First-principles data

compound; system; method; (2-/3-) CTL above the VBM [eV]; (2-/3-) CTL below the CBM [eV]
delafossite silver indium oxide; point defect V_In; r²SCAN with HSE06 band edges; 1.14; 0.48